Computed values

Calculations on Si10C9Br (P3m1) (middle pair) with r2SCAN yield an a-axis length of 6.310 Å, a length of lattice vector c of 13.05 Å and a d$_{min}$(Br–Br) of 4.470 Å. Calculations on the point defect Sb$_{\mathrm{Sn}}$ (next to 2 Si and 2 Sn) in triclinic SiSn (P1) (substitution level 1/16) with r2SCAN yield an a-axis length of 4.273 Å, a b-axis lattice constant of 7.308 Å, a length of lattice vector c of 7.383 Å, an average nearest-neighbor distance at the 4-coordinate dopant site of 2.695 Å and a volumetric strain based on volume per atom of 0.125 %. Calculations on hexagonal Ti$_4$AuC$_2$As (P$\bar{6}$m2) with r2SCAN yield an a-axis length of 3.133 Å and a length of lattice vector c of 12.77 Å. Calculations on cubic Rb$_2$OsF$_6$ (Fm$\bar{3}$m) with r2SCAN yield an a-axis length of 8.597 Å.